Calculated properties

* added K atom in a-Si₂N₂O, charge +1, mean over cells: DFT (r2SCAN) (remark: not checked against measurements; a learned potential made the glass; the guest binds to a flaw of the glass in some cells) overall barrier to travel 10 Å from the most stable position 5.16 eV
* molybdenum interstitial in methylated silica glass (SiCOH) with two methyls per three silicon atoms, charge +1, mean over cells: PBEsol on r2SCAN geometries (remark: not checked against measurements; the glass is a bond-switching model; a lower path may be missing; a saddle is unconfirmed) overall barrier to travel 10 Å from the most stable position 1.89 eV